First-principles data

Hf2ZrS2Se4 (#8)
functional: r2SCAN+D3(BJ)
lattice constant a: 6.454 Å
lattice constant b: 11.18 Å
lattice constant c: 6.148 Å

GaAlN2 (#156), (11-20) surface plane, 6.3 Å slab
functional: SevenNet-l3i5 (machine-learned potential)
surface energy: 1.90 J/m²

HfSeS, two-dimensional (2D) nanosheet
functional: TPSS
ionization energy: 5.89 eV

Na3Cl2Br (#139), (110) surface plane, 5.7 Å slab
functional: DFT-LDA
electron affinity: 2.36 eV

CoPtCu5 (#8), (010) surface plane, 5.2 Å slab
functional: DFT (PBEsol)
density of states within about 0.2 eV of the Fermi level: 0.678 states/eV per atom
spin polarisation near the Fermi level: -52.53 %
largest spin moment on one atom: 1.791 μB

Li16Nb2N8O (#148), Vac_Li× center (next to 6 Li, 3 N and 1 O), 27-atom cell, μi = μi(pure element)
functional: DFT (PBEsol)
remark: doubtful: it includes the strain energy of another functional's geometry
formation energy: 2.72 eV

AgCuAl (#12), (100) surface plane, 13.1 Å slab
functional: DFT-LDA
work function: 4.70 eV

ditantalum silicide (#225), Vac_Si× center, Si-rich limit, 24-atom supercell
functional: DFT (PBE)
formation energy: 2.47 eV